DFT results

crystal  system  functional  remark  result
bare Cu(111)  full inhibitor layer of methoxytrimethylsilane (bound by SiMe3(OMe) → SiC4H11O* + ½ H2), 1.48 nm² cell, 2.7 molecules per nm²  rev-vdW-DF2//r2SCAN+rVV10  r2SCAN+rVV10 missed its lab check on layers' densities and losses; the full layer is bonded otherwise than a lone molecule; the full layer is unfavourable at 200 °C and 100 Pa; this layer may not form  mean ΔE_rxn per molecule 0.22 eV; reaction energy for re-adsorption of the most weakly bound molecule 0.22 eV
monoclinic hafnia  point defect Os_Hf, total spin moment of 0 μB in the -2 charge state and 1 μB in the -3 charge state  HSE  a lower electronic state was found; one charge is never the lowest (negative U); one vibration describes it poorly; the host also self-traps holes; such values missed their lab check  emission FWHM at 0 K for hole capture in charge state -3 0.39 eV
sapphire (aluminum oxide)  Al-vacancy-assisted migration of Al-site Si, path: the lowest for long-range travel within one plane, charge -2  r²SCAN  a rival form or path lies close; not checked against measurements  energy barrier to migration with the cell volume changed hydrostatically by -1.5% 2.370 eV; energy barrier to migration with the cell volume changed hydrostatically by +1.5% 2.153 eV; diffusion barrier at -2% equibiaxial strain in the (001) plane 2.364 eV; diffusion barrier at +2% equibiaxial strain in the (001) plane 2.059 eV; activation energy for migration in the most favorable orientation, uniaxially stressed along [100] to -1% strain 2.232 eV; activation energy for migration in the most favorable orientation, uniaxially stressed along [100] to +1% strain 2.168 eV
dried amorphous SiO2, with strained, exposed Si and 1.4 free OH per nm²  I atom (in HI2Si; bonded to Si; one of 2 alike) of reacted SiH2I2 (split into HI2Si (on O) and H (on Si)), coverage 0.69 per nm²  r2SCAN ΔSCF on r2SCAN+rVV10 geometries  not checked against measurements; one small patch, and a learned potential made the glass; the surface is metastable, as it has a lower form; other products may be lower  I 3d5/2 core-level shift (CLS) from the line of I bound to Si in gas-phase SiH2I2 -0.67 eV; I 3d5/2 binding-energy shift excluding final-state relaxation, relative to I bound to Si in gaseous SiH2I2 -0.01 eV; final-state effect on the I 3d5/2 core-electron binding energy shift from I bonded to Si in gaseous SiH2I2 -0.66 eV
gaseous TiCpF⁻  quartet, anion of: (cyclopentadienyl)fluorotitanium  ωB97X-D3(BJ)  a ground state's spin is unsure  Hirshfeld charge of the titanium atom -0.05 e; Hirshfeld charge of the cyclopentadienyl ligand -0.56 e; Hirshfeld charge of the fluorine atom -0.40 e; Hirshfeld spin population ρ_spin(Ti) 2.50; sum of Hirshfeld atomic spin populations over the Cp ligand 0.48; Hirshfeld spin population ρ_spin(F) 0.02
tetragonal P4mm PbZr0.5Ti0.5O3(001) ferroelectric capacitor with Al(001) electrodes under short-circuit boundary conditions  17 cation planes thick, ending in (Zr,Ti)O2, ordered alloy, fcc Al strained to fit the film, abrupt single-domain model  LDA on r2SCAN+rVV10 geometries  the same calculation in r2SCAN+rVV10 missed its lab check; carriers spilled into the film in r2SCAN+rVV10, so barriers and fields reflect a pinned band edge, not the interface; includes any change in the interface's bonding  electron barrier with polarization pointing away from the electrode minus that with it pointing toward the electrode -0.62 eV
zinc-blende SiGe  V_Si-C_Si complex, an ordered alloy, charge -1, spin 1/2, about Cs symmetry, nucleus: Si with 4 Ge at 2.40 to 2.45 Å, 4.33 Å from the atom with the most spin, mean of 2 alike  PBEsol on HSE06 geometries  the ground state is unsure; may be spin-contaminated  integrated spin magnetization in the atom's Voronoi volume 0.016 electrons
Si(100)-(2×1) passivated with one H per dimer atom (two per dimer)  etch step (*Si)2(*SiH)SiH + HF(g) + H2O(g) → (*Si)2(*SiH)SiF + H2(g) + H2O(g) (HF replacing H, with H2O as the proton's relay), surface unit cell of 1.18 nm²  transition-state theory on ωB97M-V//r2SCAN+rVV10 with a CCSD(T) cluster correction  r2SCAN+rVV10 missed its lab check on barriers  log10 of the surface reaction rate constant in s⁻¹ at 25 °C, from the adsorbed state -11.6; log10 of the surface reaction rate constant in s⁻¹ at 250 °C, from the adsorbed state -1.6; log10 of the surface reaction rate constant in s⁻¹ at 600 °C, from the adsorbed state 3.7
Si-terminated NiSi2(111): SiH2OC(CH3)(CHC(CH3)(O))* -> SiHOC(CH3)(CHC(CH3)(O))* + H*  -  harmonic transition-state theory on RPBE//rev-vdW-DF2  -  log10 of the forward rate coefficient in s⁻¹ at 200 °C 8.0; log10 of the forward rate coefficient in s⁻¹ at 300 °C 8.8; log10 of the forward rate coefficient in s⁻¹ at 400 °C 9.4; log10 of the reverse reaction rate per site in s⁻¹ at unit coverages and 300 °C 6.8
ZrO2 in the polar orthorhombic Pca2_1 phase  (011) film, +1% biaxial strain, single domain, axis 1 = long axis, axis 3 ∥ P (fluorite reference)  DFT-LDA  not checked against measurements  clamped-film piezoelectric coefficient d33,f along the film normal -2.42 pm/V
single Ru adatom on Mo(110) with Mg in a quarter of its top layer  -  transition-state theory on r2SCAN+rVV10  not checked against measurements; the added element's arrangement is assumed  Γ_hop per path in the easiest direction at 25 °C 1.1e-17 s⁻¹; Γ_hop per path in the easiest direction at 100 °C 8.5e-12 s⁻¹; Γ_hop per path in the easiest direction at 250 °C 4.5e-05 s⁻¹; Γ_hop per path in the easiest direction at 400 °C 0.24 s⁻¹
gas-phase reaction Sn(NHMe)4 → SnH(NHMe)3 + HN=CH2  -  transition-state theory on PBE0-D3(BJ)  not checked against measurements  decadic logarithm of k∞ in s⁻¹ at a temperature of 200 °C -12.1; decadic logarithm of k∞ in s⁻¹ at a temperature of 300 °C -7.6; decadic logarithm of k∞ in s⁻¹ at a temperature of 400 °C -4.5
a-SiOC (9 at.% C, H-free, Si42C10O64 supercell)  reaction Si-C + H2 → Si-H + H-C of one molecule with one Si-C bond, at one 1.98 Å bond picked for a low transition state and for a low product, with the attacked Si bonded to 3 O and 1 C, and the leaving C to 4 Si at angles of 108°, 108° and 120° to the bond  rev-vdW-DF2 on r2SCAN+rVV10 geometries  the same calculation in r2SCAN+rVV10 missed its lab check on reaction energies; the glass is a bond-switching model  reaction energy relative to the gas-phase molecule and the pristine glass (negative = exothermic) -1.04 eV
adsorbed CHF3 on hydroxylated anatase-TiO2(001), 4.7 terminal OH/nm²  coverage 0.78 × 10¹⁴ cm⁻², molecular state  rev-vdW-DF2//r2SCAN+rVV10  not checked against measurements; the real surface's reconstruction is left out  E_ad (negative values indicate attraction to the surface) -0.26 eV
bare β-Ga2O3(010)  reaction Ga(Me2amd)* + H(Me2amd)(g) → Ga(Me2amd)2* + H* (on O) (Me2amd = N,N'-dimethylacetamidinate) at a top Ga atom (originally bonded to 3 O), 1.37 nm² cell  r2SCAN+rVV10  not checked against measurements; a state may be metastable; the surface is metastable, as it has a lower form  energy change on ligand uptake -2.43 eV
polar dissociation of an isolated Co(O)H molecule to CoH⁺ and O⁻ by electron impact  -  PBE0-D3(BJ)//ωB97X-D3(BJ)  not checked against measurements  minimum energy thermochemically required for the reaction at 0 K 10.46 eV